DFT results

Task: estimate the HSE06 on r²SCAN+rVV10 geometries result for AlN (wurtzite), Ca content 4.17% and Ta content 2.08% of cation sites (zero stress, single Al45Ca2TaN48 SQS, lowest-energy unconstrained switching path found, 48 f.u. reversed).
Answer: theoretical electronic band gap (at the transition state) 4.08 eV

Task: estimate the RPBE//rev-vdW-DF2 result for the reaction of adsorbed HI with adsorbed Cl to form adsorbed HCl and adsorbed I on copper (111) (remark: not checked against measurements).
Answer: ΔE of reaction with adsorbates at infinite separation -0.68 eV

Q: What does PBEsol on rescaled r²SCAN geometries give for the bound vacancy–fluorine pair in molybdenum (Mo) (Im-3m, No. 229) (F coordination: 5 Mo, incl. E_f(vacancy), F source: F2 gas) (remark: not checked against measurements)?
A: The solution energy without ZPE correction is 1.20 eV and the zero-point-corrected dissolution energy (zero-point term from r²SCAN) is 1.21 eV.

Task: estimate the r²SCAN result for a complex of B substituting for Si and P substituting for Si in α-quartz silicon dioxide (P3221, No. 154) (charge 0, C1 symmetry, local vibrational mode: the 3rd highest of 6, mainly a stretch of O-P).
Answer: mode kinetic energy fraction on O at 1.46 Å from the defect's P 0.45, fraction of the mode's kinetic energy localized on the defect's P atom 0.34, fraction of the mode's kinetic energy localized on the defect's B atom 0.06, mode kinetic energy fraction on O at 1.38 Å from the defect's B 0.06 and polar angle θ of the displacement relative to c (defect P) 71 degrees